At the r2SCAN+rVV10 level, C10H9N3O3 (P-1, No. 2) shows a number of electrons in occupied 2p states per C atom of 2.7, a C 2p-band center vs. VBM (occupied states) of -4.61 eV, a number of electrons in occupied 1s states per H atom of 0.6, a H 1s-band center vs. VBM (occupied states) of -5.61 eV, a number of electrons in occupied 2p states per O atom of 4.7 and an O 2p-band center vs. VBM (occupied states) of -3.56 eV.
At the r2SCAN+U+rVV10 level, Cs3KMn2Br9 (P-3m1) shows a number of electrons in occupied 5p states per Cs atom of 6.0, a cesium 5p band centre (filled states only, Fermi level at zero) of -7.15 eV, a number of electrons in occupied 3p states per K atom of 6.0, a potassium 3p band centre (filled states only, Fermi level at zero) of -12.35 eV, a number of electrons in occupied 3d states per Mn atom of 5.2 and a manganese 3d band centre (filled states only, Fermi level at zero) of -3.86 eV.
At the r2SCAN level, CrMn4Co10Ga5 (R-3m, No. 166) shows a number of electrons in occupied 3d states per Cr atom of 5.1, a chromium 3d band centre (filled states only, Fermi level at zero) of -1.87 eV, a number of electrons in occupied 3d states per Mn atom of 5.7, a manganese 3d band centre (filled states only, Fermi level at zero) of -2.28 eV, a number of electrons in occupied 3d states per Co atom of 7.9 and a cobalt 3d band centre (filled states only, Fermi level at zero) of -1.77 eV.
According to r2SCAN+rVV10, K4U3PuS8 (R-3m, No. 166) has a number of electrons in occupied 5f states per Pu atom of 5.4, a plutonium 5f band centre (filled states only, Fermi level at zero) of -1.05 eV, a number of electrons in occupied 3p states per S atom of 4.7 and a sulfur 3p band centre (filled states only, Fermi level at zero) of -3.85 eV.